Computed values

zinc on the aluminum site near the interface of a-Al₂O₃ on a-InGaZn₄O₇, interface 2, depth 5.1 Å into a-Al₂O₃, 5 oxygen neighbors; DFT-HSE06 (remark: one site in one model; a metastable level; includes a wider rearrangement of the stack; involves a charge at which the stack's own anions bond to each other; not converged with the cell's size; this method missed its lab check); transition level above valence band of amorphous InGaZn4O7 (+1/0) 2.21 eV; transition level below conduction band of amorphous InGaZn4O7 (+1/0) 0.26 eV; transition level above valence band of amorphous Al2O3 (+1/0) 2.03 eV; transition level below conduction band of amorphous Al2O3 (+1/0) 3.41 eV